Simulation summary

| Compound | Case | Theory | Remark | Hf-177 isotropic HFCC [MHz] | Dipolar ¹⁷⁷Hf hyperfine coupling constant T (A∥ = a_iso + 2T) [MHz] |
|---|---|---|---|---|---|
| baddeleyite-type hafnium(IV) oxide | (La(Hf)–Zr(Hf)) defect complex, charge 0, spin 1/2, about C1 symmetry, nucleus: Hf with 7 O at 2.02 to 2.29 Å, 3.89 Å from the atom with the most spin | PBEsol on HSE06 geometries | the isotropic part lacks core polarization | 0.61 | 3.47 |